Compound & Symmetry & Theory & Result \\
\hline
MoSi2-type Ti2Zn & - & rev-vdW-DF2 & ΔEf -0.16 eV per atom \\
Nb6GeC3 & P21/m & r2SCAN, from the optical spectrum & Drude plasma frequency 2.56 eV \\